First-principles data

r²SCAN gives BaCaAuGa (space group R3m) (on the lattice of BaCaIrGa) (remark: doubtful) a ⟨vF⟩ of 3.106 10⁵ m/s.